SevenNet-0 (machine-learned potential) gives orthorhombic MgZn2Te3 in Pmm2 a mean atomic volume of 31 A^3/atom.
DFT-r2SCAN predicts that cubic Ga3O4 in Fd-3m (-0.8% uniaxial strain along [001]) has a mean atomic volume of 11 A^3/atom.